DFT results

ordered BaTe0.25Se0.75 (Im-3m, No. 229) by PBEsol → volume 32 Å³ per atom
TiInAl2N4 (Pm) by LDA (remark: doubtful: it includes the strain energy of another functional's geometry) → energy of mixing from TiAlN2 and InAlN2 in the P3m1 structure 48.22 meV/atom